Simulation summary

| Crystal | Space group | Case | Theory | Result | observed |
|---|---|---|---|---|---|
| B1 CdTe | - | (111)-plane biaxial strain: +1.5%, cell clamped out of plane | r2SCAN | nearest-neighbor distance averaged over all atoms 3.073 angstrom; shortest Cd–neighbor distance in the first coordination shell 3.073 angstrom; maximum distance from Cd to its first-shell neighbors 3.073 angstrom | - |
| MgS | P3m1 | - | PBEsol | formation enthalpy -1.41 eV per atom | MgS (Fm-3m): formation enthalpy = -346 kJ/mol (298.15 K) |
| La2FeCoO6 | #148 | uniaxially strained by -2.25% along [0001] | B3PW91 | computed band gap 2.99 eV | - |
| NbMoTi2O8 | #21 | biaxial ε_∥ = -4.5%, (001) plane | r2SCAN | maximum distance from Nb to its first-shell neighbors 2.003 angstrom; strain component in the direction normal to (001) 5.270 % | - |
| CB4Cl6O | R3m | at 0.5 GPa | HSE06+D3 | change in cell volume -6.531 % | - |
| H2CoO2 | - | 2D sheet, parallel (FM) spin order | rev-vdW-DF2 | workfunction 2.22 eV | - |
| Ru2In3Pb | Pmma | - | PBEsol | atomic volume 21.4 A^3/atom | - |
| MgCd3Te4 | P21/m | - | LDA | D(E) averaged from about 0.4 eV below to about 0.4 eV above E_F 0.308 states/eV per atom | - |